{"compound": "cubic rhodium metal", "space_group": "Fm-3m, #225", "system": "hafnium replacing rhodium at the pure edge (1/2)⟨110⟩ dislocation, b = 1/2⟨110⟩, ξ ∥ ⟨112⟩, (111) glide plane, defect repeated periodically every 9.3 Å along the line", "method": "PBEsol", "distance from Hf to its nearest atom (in the bulk) [Å]": 2.70, "Löwdin charge of Hf (in the bulk) [e]": 0.06}
{"compound": "single interstitial Hf atom in a-Si3N4", "system": "net charge +1, mean of per-cell minimum-energy sites", "method": "r2SCAN", "remark": "this method missed its lab check; a learned potential made the glass; the guest binds to a flaw of the glass in some cells; charge or spin leaves the guest in some cells", "distance from Hf to its nearest atom [Å]": 2.03}